DFT results

r²SCAN gives BaPd$_{2}$Ge$_{2}$ (space group I4/mmm) a 450 nm reflectance of 41 %, a 550 nm reflectance of 62 %, a 633 nm reflectance of 63 % and a 650 nm reflectance of 63 %.

r²SCAN predicts that YMgRh$_{4}$In$_{2}$ (space group P4/mmm) has a 450 nm reflectance of 51 %, a 550 nm reflectance of 48 %, a 633 nm reflectance of 56 % and a 650 nm reflectance of 58 %.

r²SCAN predicts that Ta6NbMo5 (space group Cmmm) has a 450 nm reflectance of 50 %, a 550 nm reflectance of 50 %, a 633 nm reflectance of 54 % and a 650 nm reflectance of 55 %.

r²SCAN gives Sr2RuAgN (space group P4/mmm) a 450 nm reflectance of 50 %, a 550 nm reflectance of 48 %, a 633 nm reflectance of 51 % and a 650 nm reflectance of 52 %.